Calculated properties

rSCAN predicts that ordered AlAs₀.₅P₀.₅ (P4̄m2, tetragonal) (remark: doubtful: it includes the strain energy of another functional's geometry) has a mixing enthalpy with respect to F4̄3m AlP and F4̄3m AlAs of 7.154 meV per atom.